Computed values

| crystal | system | method | remark | electron barrier height [eV] | p-type Schottky barrier height [eV] |
|---|---|---|---|---|---|
| chlorine on an interstitial interface site of a HfSi2(010) film on Si(001) | areal density 1.69 × 10¹⁴ cm⁻² | DFT-HSE06 | another sort of site lies lower; a lone dopant may differ; an idealized interface; the same calculation in r2SCAN failed its lab check | 0.42 | 0.74 |